Simulation summary

RPBE//r2SCAN+rVV10 gives the removal of one surface atom as RuO3(g) on clean Ru(0001) surface after uptake of 23.8 O atoms/nm² (periodic surface cell, 0.76 nm² in area) (remark: not checked against measurements; a rebuilt layer, which a real surface needn't reach; an upper bound; r2SCAN+rVV10's magnetism here may be an artefact) a ΔE_rem (minimum over sites found, any ligands supplied by the surface) of 1.52 eV.

rev-vdW-DF2//r2SCAN+rVV10 predicts that the removal of one surface atom as AlH(g) on clean Al(110) surface after uptake of 4.4 H atoms/nm² (periodic surface cell, 0.90 nm² in area) (remark: not checked against measurements; a rebuilt layer, which a real surface needn't reach; an upper bound) has a ΔE_rem (minimum over sites found, any ligands supplied by the surface) of 2.94 eV.